DFT results

Formula & Space group & System & Method & Remark & Result \\
\hline
hexagonal HfRe$_{2}$ & P6$_{3}$/mmc & (0001)-plane biaxial strain: +1.5% & SevenNet-l3i5 (machine-learned potential) & - & cell volume per atom 17.5 A^3/atom \\
Sn3C2Ge & I-4m2 & -1% uniaxial strain along [110] & DFT-PBEsol & - & cell volume per atom 19.4 A^3/atom \\
orthorhombic O$_{5}$Sn$_{2}$Zn$_{3}$ & Imm2 & - & DFT (r2SCAN) & - & calculated lowest direct band-gap energy E$_{dir}$ 2.314 eV \\
rhombohedral Al$_{2}$LaLuO$_{6}$ & R32 & (0001)-plane biaxial strain: +1.2% & DFT-PBEsol & - & perpendicular strain ε$_{⊥}$ along the (0001) normal -0.592 % \\
rhombohedral GaO$_{3}$Y & R$\bar{3}$c & - & DFT (LDA) & - & average electron effective mass 0.50 mₑ \\
hexagonal BiCo$_{4}$In & P$\bar{6}$m2 & - & SCAN & doubtful: the run may have ended in a false, metastable or unconverged electronic or spin state & density of states N(E) averaged over approximately E$_{F}$ ± 0.2 eV 1.421 states/eV per atom; spin polarization around the Fermi energy -78.46 %; highest spin magnetic moment among all atomic sites 1.760 μB \\
orthorhombic Mo$_{3}$S$_{8}$Ta & Imm2 & uniaxially strained by -0.5% along [001] & vdW-DF & doubtful & density of states N(E) averaged over approximately E$_{F}$ ± 0.4 eV 0.242 states/eV per atom \\
orthorhombic AlFePtRh & Pmmm & - & PET-OMat-S (machine-learned potential) & - & cell volume per atom 14.0 A^3/atom \\
Li4Co3TeO8 & R-3m & - & DFT (r2SCAN) & - & magnetic moment 0.56 μ_B/atom \\
rhombohedral ordered Mg$_{0.4}$Zn$_{0.6}$Se & R3m & - & DFT-PBEsol & - & formation energy -0.87 eV per atom \\
orthorhombic FeInNP & Pmm2 & - & DFT (r2SCAN) & - & density of states N(E) averaged over approximately E$_{F}$ ± 0.2 eV 0.439 states/eV per atom \\
orthorhombic In$_{2}$N$_{3}$Sc & Cmc2$_{1}$ & - & PET-OMat-S+D3(BJ) (machine-learned potential) & - & VRH shear modulus G 47.99 GPa; aggregate Young's modulus Y (VRH) 128.2 GPa; polycrystalline Poisson's ratio ν (Hill average) 0.336; v$_{L}$ (polycrystal) 5.812 km/s; polycrystalline transverse sound velocity 2.889 km/s; Θ$_{D}$ (elastic) 389.3 K \\